DFT results

Calculations on bromine on the sulfur site (Br_S) in La2Sb2TeS [P4/nmm, No. 129] (1-in-4 replacement) with PBE (remark: doubtful) yield a substitution energy of 0.40 eV.

Calculations on a (11-20)-oriented WTiC2 surface [P-6m2, No. 187] (t_film = 5.4 Å) with r2SCAN (remark: doubtful: the k-mesh, or the interpolation on it, may be too coarse) yield a density of states within about 0.2 eV of the Fermi energy of 0.413 states/eV per atom.

With PW91, we obtain for a neutral hafnium monovacancy (V_Hf) in a sheet of HfNBr (24 atoms per supercell) (remark: doubtful: the moment doesn't fit the electron count, so bands are partly filled on this k-mesh) a calculated largest E_g near the Fermi energy of 2.536 eV and a calculated energy of the lowest unoccupied state relative to the highest occupied state of 0.000 eV.

With PBE, we obtain for a (110)-oriented SnGeO4 surface [I41md, No. 109] (t_film = 9.2 Å) an E_vac − E_VBM of 8.08 eV.

With PET-OMAD-S (machine-learned potential), we obtain for the (001) surface of ZrGeO4 [I41/a] (10.7 Å film) a surface energy of 1.07 J m-2.

With LDA, we obtain for a 2D slab of Hf2ZrS4Se2 [C2/m, No. 12] (thickness of 2 layers) an electron affinity of 5.43 eV.

With PBEsol, we obtain for a (110)-oriented CaF2-type CoSi2 surface (t_film = 9.4 Å) a work function of 4.96 eV. In the lab, CoSi2 (Fm-3m) shows a work function of 4.55 eV (polycrystal).

With r2SCAN, we obtain for a (100)-oriented CaPd2As2 surface [I4/mmm, No. 139] (t_film = 8.6 Å) a density of states within about 0.2 eV of the Fermi energy of 0.340 states/eV per atom.